Q: What does r²SCAN+rVV10 give for the reaction O-H* + Hf(NMe2)4 → O-Hf(NMe2)3* + HNMe2 (first ligand exchange) on hydroxylated MgO(111), with 13.1 bridging OH per nm² (0.91 nm² cell) (remark: this method missed its lab check on barriers; crowded by its periodic images)?
A: The activation energy with respect to the adsorbed reactant is 0.35 eV, the apparent barrier referenced to separated reactants is -0.72 eV and the energy barrier of the reverse surface reaction, from adsorbed products is 1.26 eV.

Task: estimate the DFT-PBEsol result for an ordered substitutional alloy with Sc occupying 1/6 of the Ga sites in gallium mononitride (GaN) (space group No. 186) (wurtzite structure, neutral Ga5ScN6 cell of symmetry P31m).
Answer: average cell edge a reduced to the host unit cell 3.242 angstrom and mean cell parameter c, normalised to the host cell 5.203 angstrom

Q: What does rev-vdW-DF2 give for the band of the Si-O stretch of OH bonded to Si (one mode per cell) at the reacting site before the step O-H* + MoO2Cl2 → O-MoO2Cl* + HCl on Si(100)-(2×1) surface made up of H–Si–Si–OH dimers with all OH groups on one side of the row (1.2 nm² cell)?
A: The avg. bond length (stretching bonds) is 1.685 angstrom.

Task: estimate the DFT-r2SCAN result for SnP (space group I4mm) (remark: not checked against measurements).
Answer: squared Drude plasma frequency (ħω_p)² along a 78.0 eV² and squared Drude plasma frequency (ħω_p)² along c 8.30 eV²